When ZnTiF$_{6}$ (space group R-3, rhombohedral) is calculated with r2SCAN, the crystal density is 3.65 g/cm^3, the E$_{compound}$ − E$_{competing}$ phases is -49 meV atom⁻¹ and the crystal binding energy relative to isolated atoms is 4.71 eV/atom. When BiSbTe$_{2}$S (space group R3m, rhombohedral) is calculated with r2SCAN+rVV10, the crystal density is 6.63 g/cm^3, the E$_{compound}$ − E$_{competing}$ phases is 5 meV atom⁻¹ and the crystal binding energy relative to isolated atoms is 2.95 eV/atom.